orthorhombic Cu$_2$SnS$_3$ (100) (Cmc2$_1$), film thickness 11.4 Å | HSE06 hybrid DFT | computed band gap 1.27 eV
TaNb3Se8 (P-3m1) | vdW-DF-cx | computed band gap 0.00 eV
MgPb3SnS5 (R3m), (11-20) surface, 6.1 Å film | r2SCAN meta-GGA | computed band gap 0.70 eV
monoclinic CsAg$_3$Se$_2$ (100) (C2/m), film thickness 7.6 Å | HSE06 hybrid DFT | computed band gap 1.19 eV